Calculated properties

compound & symmetry & case & method & remark & result \\
\hline
alpha-Al2O3 & - & N at an interstitial site, charge +1, spin 1, about C1 symmetry, nucleus: O with 4 Al at 1.87 to 1.99 Å, 2.47 Å from the atom with the most spin & DFT-HSE06 & a lower, rearranged state exists; the ground state is unsure & p-orbital spin population in the atom's PAW sphere 0.038 electrons \\
CH2CHCHCH2/Ir(211) adsorption system & - & - & rev-vdW-DF2 & - & change in zero-point vibrational energy (ZPVE) upon adsorption 0.03 eV; net charge of the adsorbed species by Bader analysis -0.15 e; ΔWF on adsorption, 1.09 nm² per adsorbate -0.68 eV; maximum harmonic vibrational wavenumber of the adsorbate 3036 cm^-1 \\
*Mo(CH2CCH2) → *Mo + *CH2CCH2 on Mo(321) & - & - & rev-vdW-DF2 & this method missed its lab check & forward barrier Ea,fwd, referenced to the adsorbed reactant 0.85 eV \\
reaction Rh(EtCp)(chd)* → Rh(cyclo[C(CHCH3)CHCHCHCH])(chd)* + H* on Rh(111) & - & chd: 1,3-cyclohexadiene & RPBE//rev-vdW-DF2 & this method puts whole depositions too far uphill & reaction energy for separately adsorbed reactants and products -0.86 eV \\
monoclinic ZrO2 & - & Si replacing Zr & DFT-r2SCAN & this charge state isn't settled & d_min(Si–O), q = +4 1.68 Å; off-center displacement of Si (charge state +4) 0.56 Å; d_min(Si–O), q = +3 1.71 Å; off-center displacement of Si (charge state +3) 0.45 Å; d_min(Si–O), q = +2 1.66 Å; off-center displacement of Si (charge state +2) 0.22 Å \\
zinc-blende InAs & F-43m & P on As's site, neutral & r²SCAN + T-matrix and Boltzmann transport & this method missed its lab check; the host's gap nearly or wholly closes in this functional & lattice thermal conductivity κL (300 K, 1e17 defects/cm³) 24.2 W/mK; κph (T = 300 K, n_def = 1 × 10¹⁸ cm⁻³) 24.1 W/mK; κph (T = 300 K, n_def = 1 × 10¹⁹ cm⁻³) 23.9 W/mK; κph (T = 300 K, N_def = 1 × 10²⁰ cm⁻³) 21.9 W/mK; κL at room temperature with 1 × 10²¹ defects/cm³ 14.7 W/mK \\
amorphous InGaZnO4 (cooled at 270 K/ps) & - & Ga atom (bonded to 4 O; to 5 O without the defect; 2.31 Å from the defect) at an O vacancy holding one H (charge -1; as H on metal; the missing O was bonded to 1 In, 1 Ga and 1 Zn; nearest metals Zn at 1.6 Å, In at 2.0 Å, Ga at 2.5 Å, Zn at 3.1 Å and Zn at 3.5 Å) & DFT-r2SCAN & not checked against measurements; a learned potential made the glass; it may ionize in a larger cell; metals trap two of the electrons, and in HSE06 such forms are almost never as stable as charge +1; includes a lasting rearrangement of the glass; without the cell's charged background, about 0.2 eV higher per unit of positive charge; with the core hole its sign may differ & initial-state Ga 1s core-level shift (CLS) from the mean Ga binding energy in the defect-free film -0.17 eV; initial-state Ga 1s core-level binding energy shift relative to the same atom in the defect-free structure 0.03 eV \\
bare (110) face of RuAl & - & surface Al atom (bonded to 6 Ru and 4 Al, and to Cl of the adsorbate; level with the adsorbate-free surface's top heavy atom) beside reacted SiH2Cl2 (split into ClSi (on Ru), 2 × H (on Ru) and Cl (on Al and Ru)), θ = 1.00 nm⁻² & PBEsol ΔSCF on r²SCAN+rVV10 geometries & its lab check passed, but had no case like this; other products may be lower & Al 2p3/2 binding energy shift relative to the substrate peak 0.97 eV \\
amorphous HfO2 with 6.7×10¹⁴ OH/cm² & - & reaction O-H* + HfCp2Me2 → O-Hf(C5H5)Me2* + CpH (HfCp2Me2 = bis(cyclopentadienyl)dimethylhafnium) at a full inhibitor layer of acetylacetone (enol) (bound by Hacac + OH* → C5H7O2* + H2O; 3.3 per nm²), less one molecule per cell,, 1.19 nm² surface unit cell & optB88-vdW//r²SCAN+rVV10 & not checked against measurements; from a constrained structure, not a true saddle; one patch of a glass that a learned potential made & transition-state energy referenced to the reactants at infinite separation 3.24 eV; activation energy from the adsorbed state 4.04 eV; change in transition-state energy due to the inhibitor (inhibited − uninhibited, most favorable site on each) 3.33 eV \\
Os & P63/mmc & solute W atoms & PBEsol on r²SCAN geometries & the same calculation in r2SCAN missed its lab check on differences between solutes & activation energy for vacancy-mediated diffusion at equilibrium, referenced to the most stable site 6.74 eV \\
amorphous SiO2 with 4.1×10¹⁴ OH/cm² & - & reaction EtSH → SEt* + H* (by S-H scission, opening one of the surface's Si-O bonds; EtSH = ethanethiol), 1.45 nm² surface unit cell & optB88-vdW//r²SCAN+rVV10 & r2SCAN+rVV10 missed its lab check on barriers; a lower path may exist; one patch of a glass that a learned potential made; the slab has a lower form & activation energy from the adsorbed state 1.86 eV; transition-state energy referenced to the reactants at infinite separation 0.89 eV \\
gaseous Zr(OMe)4(OMe2) & - & - & PBE0-D3(BJ) & - & d_min(Zr-O), central atom to ligand 1.924 Å; maximum Zr-O distance between the central atom and its ligands 2.450 Å; partial charge on the central Zr from IAO population analysis 1.61 e; net Bader charge on the Zr center 2.66 e \\
elementary step CH2NC* + * → CH2* + CN* on Cu(111) & - & - & rev-vdW-DF2 & not checked against measurements & reaction energy for separately adsorbed reactants and products 0.34 eV \\
Nb(110) with 3.3 Cl per nm² on its terrace & - & etch step *NbCl4 + *Cl → NbCl5(g) (the Nb is an adatom, and takes Cl from the terrace), 1.23 nm² cell & rev-vdW-DF2//r²SCAN+rVV10 & not checked against measurements; its electronic state is in doubt & E(adsorbed product, lowest form found) − E(reactant state) 0.99 eV; desorption energy of the gaseous product from its lowest adsorbed form found 5.50 eV \\
Pca2_1 ZrO2:(La,Y) with 3.12% La and 3.12% Y on the cation sublattice and 1.56% charge-compensating V_O on the O sublattice & - & fully relaxed at zero stress, one Zr30LaYO63 special quasirandom structure, uniform switching path that exchanges the polar and spacer layers & DFT (LDA) & the same calculation in r2SCAN+rVV10 missed its lab check; real films switch at far lower fields & intrinsic Ec from the steepest slope of the path (forward) 8.2 MV/cm; Ec,int from the path's maximum slope, backward direction 5.8 MV/cm \\
gaseous WOCl4(NHMe2) & - & name: tetrachloro(dimethylamine)oxotungsten & ωB97M-V//ωB97X-D3(BJ) & not checked against measurements & VIE 10.79 eV; adiabatic ionization energy (AIE) with the cation as a loose complex of fragments 8.80 eV; vertical electron affinity 3.23 eV; AEA 3.52 eV; vertical detachment energy of the anion 3.73 eV \\
otherwise H-saturated Si(001)(2×1) containing rebonded SB steps & - & reaction GeCl2(g) → GeCl2* (addition to dangling bonds; the Ge atom bridges the two sites) at the two atoms of the upper terrace's last dimer (bare Si and bare Si), surface cell area 4.73 nm² & HSE06-D3(BJ)//r²SCAN+rVV10 with a ωB97M-V cluster correction & r2SCAN+rVV10 missed its lab check on barriers; a lower path may exist & activation barrier relative to the adsorbed state 0.35 eV; apparent barrier referenced to separated reactants -1.02 eV; activation energy for the back reaction 0.69 eV \\
O-vacancy complex with 2 N in place of 2 neighboring O, near the interface between amorphous HfO2 and the amorphous InGaZn4O7 beneath it & - & in the amorphous HfO2, 0.2 Å away from interface 1 & TASK & one site in one model; a metastable level in HSE06; the glass itself may hold the carrier; the defect moves or rebonds away from this site; the same calculation in HSE06 missed its lab check & thermodynamic transition level ε(+4/+3) relative to the valence band maximum of amorphous InGaZn4O7 1.71 eV; thermodynamic transition level ε(+3/+2) relative to the valence band maximum of amorphous InGaZn4O7 1.38 eV; thermodynamic transition level ε(+2/+1) relative to the valence band maximum of amorphous InGaZn4O7 1.30 eV \\
NH2/NH-terminated amorphous Si3N4 (4.3 NH2/nm², 4.3 NH/nm²) & - & reaction NH2* + PhCOOH → C7H5O2* + NH3 (PhCOOH = benzoic acid), in-plane cell area 1.16 nm², pressure of the gas 10 Pa & transition-state theory on ωB97M-V//r²SCAN+rVV10 & r2SCAN+rVV10 missed its lab check on sticking probabilities; its edge-sharing tetrahedra may be unusually reactive; one patch of a glass that a learned potential made; the slab has a lower form & Arrhenius activation energy referenced to the adsorbed state at 250 °C 0.88 eV; log10 of the first-order rate constant for reaction of the adsorbed species, in s⁻¹, at 250 °C 4.3; log10(k_−1/s⁻¹) for the reverse step at 250 °C 4.1; log10 of the fraction of impinging molecules that react at 250 °C -3.5 \\
t-HfO2:Mn (P42/nmc) with 3.12% Mn on the cation sublattice and 1.56% charge-compensating V_O on the O sublattice & - & relaxed lattice parameters and positions (zero stress), one Hf31MnO63 SQS, no configurational averaging & DFT (LDA) & the same calculation in r2SCAN+rVV10 missed its lab check; the cell is held, and may deform if free; linear only in small fields; functionals disagree widely & average low-frequency dielectric constant at constant strain 58.0; smallest principal value of εr^S (static) 19.2; intermediate principal value of the clamped static dielectric tensor 74.1; largest eigenvalue of the static dielectric tensor at fixed strain 80.6 \\
bare CoSi2(111), ending in a Si-Co-Si trilayer & - & surface Si atom (bonded to 3 Co and 2 Si, and to N of the adsorbate; 0.1 Å above the adsorbate-free surface's top heavy atom) beside reacted SiH3(NMe2) (split into C2H8NSi (on Co and Si) and H (on Co and Si)), coverage 0.91 per nm² & r²SCAN on r²SCAN+rVV10 geometries & other products may be lower & Bader atomic charge q(Si) in the electronic ground state 0.97 e; final-state partial charge on Si from Bader analysis, including the charge of the core hole 0.08 e \\
a free-standing (100) film of 5 cation layers cut from cubic (fluorite, Fm-3m) CeO2 & - & bare & r²SCAN+rVV10 & not checked against measurements & mean interplanar spacing of cation planes 1 and 2 over both film surfaces, indexed from each surface inwards 2.748 Å; mean interplanar spacing of cation planes 2 and 3 over both film surfaces, indexed from each surface inwards 2.726 Å \\
Ge(100)-(2×1), with one H on each dimer atom & - & etch step F2(g) → F (on a further Ge) + F (on the site's own Ge), with none of the surface's bonds parted (the first reaction of F2 near the Ge-Ge back bond of (*Ge)2GeF2; once the site has reacted with 1 HF), 1.28 nm² cell & r²SCAN+rVV10 & - & outward dipole moment of the cell with the products adsorbed, relative to the unreacted surface -0.40 e Å \\
amorphous InGaO_x (In/Ga = 2/1) & - & O atom (bonded to 2 In and 1 Ga; 3.60 Å from the defect) at interstitial H (charge +1; as a hydroxyl; nearest metals Ga at 2.3 Å, Ga at 2.5 Å, In at 2.7 Å, In at 3.1 Å and In at 3.3 Å) & DFT-r2SCAN & not checked against measurements; a learned potential made the glass; includes a lasting rearrangement of the glass; without the cell's charged background, about 0.2 eV higher per unit of positive charge; with the core hole its sign may differ & initial-state O 1s core-level shift (CLS) from the mean O binding energy in the defect-free film -0.33 eV; initial-state O 1s core-level binding energy shift relative to the same atom in the defect-free structure 0.03 eV \\